DFT results

InAl4P4Sb [R3m] | r2SCAN | lattice parameter a: 4.026 Å | unit-cell edge length c: 49.40 Å | D_calc: 3.365 g/cc | avg. NN distance rNN: 2.400 Å
Au5AgSb [P4/mmm] | HSE06 (remark: doubtful: it includes the strain energy of another functional's geometry) | enthalpy of formation: 0.0 eV per atom
NbMoCo10 [P312], under an applied pressure of 1.5 GPa | r2SCAN | density of electronic states g(E) within roughly 0.4 eV on either side of the Fermi level: 1.029 states/eV per atom | spin polarisation in the vicinity of the Fermi level: -54.46 % | maximum site-projected spin moment: 1.635 μ_B
CaLaGaSn [Amm2] | r2SCAN | lattice parameter a: 4.356 Å | b-axis lattice constant: 4.737 Å | unit-cell edge length c: 11.41 Å | D_calc: 5.181 g/cc | avg. NN distance rNN: 3.015 Å